Calculated properties

Gd8Lu7CrO24 (P-1, triclinic) | r²SCAN | formation energy: -3.66 eV per atom
Sr24SnNb15O64 (R3m, rhombohedral) | r²SCAN | formation energy: -3.07 eV per atom
Pt2Te (P63/mmc) | r²SCAN | formation energy: -0.19 eV per atom
Ta6Al7 (R-3m, rhombohedral) | r²SCAN | formation energy: -0.31 eV per atom